Calculated properties

Within r²SCAN ΔSCF on r²SCAN+rVV10 geometries, a surface Ti atom (bonded to 5 N, and to Si of the adsorbate; 0.1 Å below the adsorbate-free surface's top heavy atom) beside intact adsorbed SiI4 on clean TiN(100) (coverage 0.86 per nm²) (remark: its lab check passed, but had no case like this; partly dissociated, with a bond stretched by over 18%; its calibration, in a metal, may not carry over; at best metastable, as a reacted form is lower) is found to have a core-level Ti 2p3/2 binding energy (from the Fermi level, calibrated to one measured line) of 454.65 eV.

Within r²SCAN ΔSCF on r²SCAN+rVV10 geometries, a surface Ti atom (bonded to 5 O, and to O of the adsorbate; 2.7 Å below the adsorbate-free surface's top heavy atom; one of 2 alike) beside intact adsorbed RuO4 on chlorinated rutile TiO2(110), with 2.6 terminal Cl and 2.6 bridging Cl per nm² (coverage 0.87 per nm²) (remark: its lab check passed, but had no case like this; its calibration, in a metal, may not carry over; less sure, as electrons probably drifted into a level that the hole pulls down; less sure for a transition metal in a compound) is found to have a core-level Ti 2p3/2 binding energy (from the vacuum level of the adsorbate-free surface, calibrated to one measured line) of 464.19 eV.

A Ti atom (bonded to 4 I, and to 2 Si and 2 Ti of the surface) of intact adsorbed TiI4 on bare (001) surface of C54-TiSi2 (coverage 0.64 per nm²) was studied in PBEsol ΔSCF on r²SCAN+rVV10 geometries (remark: its lab check passed, but had no case like this; the thin slab distorts; the surface is metastable, as it has a lower form; partly dissociated, with a bond stretched by over 18%; its calibration, in a metal, may not carry over; less sure for a transition metal in a compound), where its core-level Ti 2p3/2 binding energy (from the Fermi level, calibrated to one measured line) equals 454.27 eV.